Calculated properties

| formula | space group | method | average distance from the Hg site to its 4 nearest neighbors [angstrom] |
|---|---|---|---|
| Pb2Cd2HgSe5 | Cm | hybrid DFT (HSE06) | 2.676 |
| Hg1 S2 Te3 Zn4 | Cm, #8 | hybrid DFT (HSE06) | 2.703 |
| Al1 Hg1 In1 S2 Te2 | C2, #5 | DFT (r2SCAN) | 2.735 |
| HgBr3 (mercury bromide) | C2, #5 | DFT (PBEsol) | 2.641 |